{"compound": "WC-type ZrTe (10-10) on a cubic ZnS (100) substrate", "method": "r2SCAN+rVV10 with HSE06 band edges", "remark": "this method failed a lab check: a barrier's change between two metals on one substrate", "electron barrier [eV]": 2.32, "hole barrier [eV]": 1.08}
{"compound": "In0.3125Ga0.6875As–In0.25Al0.6875Ga0.0625As heterointerface, strained to In0.25Ga0.75As (001)", "method": "HSE06+SOC", "hole barrier from the first layer into the second [eV]": 0.390, "computed first layer's gap [eV]": 0.809}
{"compound": "Pm-3m CuAu3(111) on I4122 CdAs2(110)", "method": "r2SCAN+rVV10 with HSE06 band edges", "remark": "this method failed a lab check: a barrier's change between two metals on one substrate", "electron barrier [eV]": 0.363, "hole barrier [eV]": 0.547}
{"compound": "Al30Nb3Ta2Zr4Hf", "space_group": "I4mm, No. 107", "system": "partner: Al(001)", "method": "r2SCAN+rVV10", "work of adhesion to Al(001) by r2SCAN+rVV10 [J/m²]": 3.85}
{"compound": "Fd-3m NdPt2(110) on Fm-3m CdF2(110)", "method": "r2SCAN+rVV10", "remark": "this method failed a lab check: work of separation", "work of separation [J/m²]": 2.65}
{"compound": "tetragonal CrO2 (100)/orthorhombic BaPd (010) interface", "method": "r2SCAN+rVV10", "work of separation [J/m²]": 2.78, "shortest distance across [Å]": 2.20, "contact potential [eV]": 4.35}
{"compound": "Ti (0001)/single-layer PtTe2 contact", "method": "r2SCAN+rVV10 with HSE06 band edges", "remark": "the sheet didn't stay whole; this method failed a lab check: a barrier's change between two contacts, against spectra", "electron barrier [eV]": 1.04, "hole barrier [eV]": -0.389}
{"compound": "BiOI on TeO2", "method": "r2SCAN+rVV10 with HSE06 band edges", "electron barrier from the lower sheet into the upper [eV]": -1.84}